Calculated properties

With r²SCAN, we obtain for a Zn atom (bonded to 4 O; 3.57 Å from the defect) at an O vacancy with one H 2.2 Å away (charge -1; as H on metal; the missing O was bonded to 2 Ga and 2 Zn; the metals nearest to the vacant site are Ga at 1.4 Å, Ga at 1.6 Å, Zn at 2.1 Å, Zn at 2.6 Å and Zn at 2.7 Å) in amorphous Ga-Zn oxide (Ga:Zn = 1:1) (remark: such values missed their lab check; a learned potential made the glass; metals trap two of the electrons) a C_Q(⁶⁷Zn) of -13.0 MHz and an asymmetry η$_{Q}$ of the quadrupole coupling tensor of 0.61.

With r²SCAN, we obtain for a Zn atom (bonded to 4 O; 3.65 Å from the defect) at an O vacancy holding one H (charge +1; as H on metal; the missing O was bonded to 4 Zn; nearest metals Zn at 1.8 Å, Zn at 2.1 Å, Zn at 2.7 Å, Zn at 2.8 Å and Ga at 3.5 Å) in amorphous indium gallium zinc oxide with an atomic ratio of In:Ga:Zn = 1:3:6 (remark: such values missed their lab check; a learned potential made the glass) a C_Q(⁶⁷Zn) of 25.3 MHz and an asymmetry η$_{Q}$ of the quadrupole coupling tensor of 0.77.